Calculated properties

formula & space group & method & remark & result \\
\hline
Na2FeAtO6 & P21/c & HSE & - & maximum magnitude of the atomic-sphere moment μ(Fe) 3.98 Bohr magnetons \\
SrCaMnGaO$_{5}$ & C2, no. 5 & HSE & - & maximum magnitude of the atomic-sphere moment μ(Mn) 3.25 Bohr magnetons \\
Ba$_{2}$LaUO$_{6}$ & I4/m, no. 87 & HSE & - & maximum magnitude of the atomic-sphere moment μ(U) 0.88 Bohr magnetons \\
Ag2MnBr6 & Pnnm & HSE & - & maximum magnitude of the atomic-sphere moment μ(Mn) 4.43 Bohr magnetons; maximum magnitude of the atomic-sphere moment μ(Ag) 0.25 Bohr magnetons; maximum magnitude of the atomic-sphere moment μ(Br) 0.18 Bohr magnetons \\
Na$_{2}$GaTiCl$_{6}$ & P1, no. 1 & HSE & - & maximum magnitude of the atomic-sphere moment μ(Ti) 0.83 Bohr magnetons \\
Ag6SeF12 & R-3 & HSE & - & maximum magnitude of the atomic-sphere moment μ(Ag) 0.22 Bohr magnetons \\
RbHgMnBr5 & C2/c & HSE & - & maximum magnitude of the atomic-sphere moment μ(Mn) 4.42 Bohr magnetons \\
Sr$_{4}$LaFe$_{4}$CrO$_{15}$ & Cm, no. 8 & HSE & - & maximum magnitude of the atomic-sphere moment μ(Fe) 3.85 Bohr magnetons; maximum magnitude of the atomic-sphere moment μ(Cr) 1.05 Bohr magnetons \\
NaV$_{3}$Br$_{8}$ & R-3m, no. 166 & HSE & - & maximum magnitude of the atomic-sphere moment μ(V) 2.55 Bohr magnetons \\
Cs2WBr2F4 & I4/mmm & HSE & - & maximum magnitude of the atomic-sphere moment μ(W) 0.88 Bohr magnetons \\
K2MnCl4·2H2O & I-42m & HSE & - & maximum magnitude of the atomic-sphere moment μ(Mn) 4.27 Bohr magnetons \\
C$_{14}$H$_{13}$CuN$_{5}$O$_{2}$ & P-1, no. 2 & HSE & - & maximum magnitude of the atomic-sphere moment μ(Cu) 0.68 Bohr magnetons \\
lanthanum chromate(V) (LaCrO4) & I41/amd, no. 141 & HSE & - & maximum magnitude of the atomic-sphere moment μ(Cr) 0.77 Bohr magnetons \\
Cu$_{7}$Mn$_{11}$O$_{24}$ & P1, no. 1 & HSE & - & maximum magnitude of the atomic-sphere moment μ(Mn) 3.41 Bohr magnetons; maximum magnitude of the atomic-sphere moment μ(Cu) 0.73 Bohr magnetons; maximum magnitude of the atomic-sphere moment μ(O) 0.13 Bohr magnetons \\
BiNiO$_{4}$ & I4$_{1}$md, no. 109 & HSE & - & maximum magnitude of the atomic-sphere moment μ(Ni) 1.07 Bohr magnetons \\
CuTi2Te4 & Fd-3m & HSE & - & maximum magnitude of the atomic-sphere moment μ(Ti) 0.73 Bohr magnetons \\
NaAgVBr6 & C2 & HSE & - & maximum magnitude of the atomic-sphere moment μ(V) 1.81 Bohr magnetons; maximum magnitude of the atomic-sphere moment μ(Ag) 0.32 Bohr magnetons; maximum magnitude of the atomic-sphere moment μ(Br) 0.14 Bohr magnetons \\
Na2TiV2O6 & C2/m & HSE & - & maximum magnitude of the atomic-sphere moment μ(V) 1.51 Bohr magnetons \\
BaFeO$_{2}$Br & C2/m, no. 12 & HSE & - & maximum magnitude of the atomic-sphere moment μ(Fe) 3.87 Bohr magnetons; maximum magnitude of the atomic-sphere moment μ(O) 0.13 Bohr magnetons \\
CrWO$_{3}$ & P2$_{1}$/c, no. 14 & HSE & - & maximum magnitude of the atomic-sphere moment μ(Cr) 2.36 Bohr magnetons; maximum magnitude of the atomic-sphere moment μ(W) 1.25 Bohr magnetons \\
Ba3SmIr2O9 & P63/mmc & HSE & 4f moments left out & maximum magnitude of the atomic-sphere moment μ(Ir) 0.19 Bohr magnetons \\
TlMgCrF6 & Ima2 & HSE & - & maximum magnitude of the atomic-sphere moment μ(Cr) 2.41 Bohr magnetons \\
Rb$_{3}$V$_{2}$F$_{7}$ & I4/mmm, no. 139 & HSE & - & maximum magnitude of the atomic-sphere moment μ(V) 2.27 Bohr magnetons \\
BaSr$_{2}$F$_{8}$ & Immm, no. 71 & HSE & - & maximum magnitude of the atomic-sphere moment μ(F) 0.48 Bohr magnetons \\
CaCu$_{2}$V$_{2}$O$_{8}$ & P2$_{1}$/c, no. 14 & HSE & - & maximum magnitude of the atomic-sphere moment μ(Cu) 0.75 Bohr magnetons \\
Rb2CuCl2F2 & Immm & HSE & - & maximum magnitude of the atomic-sphere moment μ(Cu) 0.76 Bohr magnetons \\
Rb2PaCl4F2 & C2/m & HSE & - & maximum magnitude of the atomic-sphere moment μ(Pa) 0.76 Bohr magnetons \\
Na$_{5}$UO$_{5}$ & C2/m, no. 12 & HSE & - & maximum magnitude of the atomic-sphere moment μ(U) 0.88 Bohr magnetons \\
RaIrF$_{6}$ & R-3, no. 148 & HSE & - & maximum magnitude of the atomic-sphere moment μ(Ir) 0.54 Bohr magnetons \\
terbium iron garnet (Tb$_{3}$Fe$_{5}$O$_{12}$) & - & HSE & 4f moments left out & maximum magnitude of the atomic-sphere moment μ(Fe) 4.03 Bohr magnetons \\
SrMnSeO$_{6}$ & P312, no. 149 & HSE & - & maximum magnitude of the atomic-sphere moment μ(Mn) 2.60 Bohr magnetons \\
NiCoSb2S2 & P21 & HSE & - & maximum magnitude of the atomic-sphere moment μ(Co) 0.91 Bohr magnetons; maximum magnitude of the atomic-sphere moment μ(Ni) 0.83 Bohr magnetons; maximum magnitude of the atomic-sphere moment μ(Sb) 0.13 Bohr magnetons \\